r2SCAN+D4 gives ordered HgS0.75Te0.25 (space group I-42m) (Fmm2 order) (remark: doubtful: it includes the strain energy of another functional's geometry) a relative energy vs. P-4m2 ordering of -1.967 meV per atom.

MACE-MPA-0 (machine-learned potential) gives O8Si3Ti (space group I-42d) (I212121 order) a relative energy vs. P-4m2 ordering of -13.97 meV per atom.